Crystal	Space group	Functional	Result
Hf2Zr6N	P-3m1	DFT-r2SCAN	calculated density 8.03 g/cm3; decomposition energy (negative if stable) 32 meV/atom; cohesive energy of the solid 6.19 eV/atom; total density of states (TDOS) at E_F 0.62 per eV per atom
full-Heusler AlCrCo₂(100) slab	-	DFT-r2SCAN	surface energy 2.77 J m-2
Bi₄PtPd₃	Cm	DFT-r2SCAN	E_form -0.24 eV/atom
CaGaAlSe4	P4/nbm	DD-r2SCANH with spin-orbit coupling	calculated band-gap energy 3.72 eV
Ti3GaO	Pm-3m	DFT-r2SCAN	max. atomic moment 0.56 μ_B; saturation magnetization 0.47 T; absolute spin polarisation at the Fermi level 21 %; magnetic energy difference ΔE = E_other − E_FM (lowest-energy other order) 7 meV per magnetic atom
ordered Mg₀.₂₅Zn₀.₇₅S(120) slab	Pmn2₁	DFT-r2SCAN	surface energy 0.52 J m-2
InSbBr₆	C2	the RPA on parting layers (on PBEsol's orbitals, with r2SCAN+rVV10's spacing and relaxation)	RPA exfoliation energy 10.6 meV Å⁻²
WBi₃O₇	C2	r2SCAN+rVV10	energy separation to the next conduction band at the CBM 0.19 eV; closest approach in energy of the top valence band to the next lower band around the VBM 0.09 eV; m_h* along the lightest direction 0.85 mₑ; maximum eigenvalue of the hole effective-mass tensor 6.87 mₑ; depth of the highest opposite-spin valence state below the valence band maximum 0.00 eV; energy separation to the next band at the valence band maximum 0.14 eV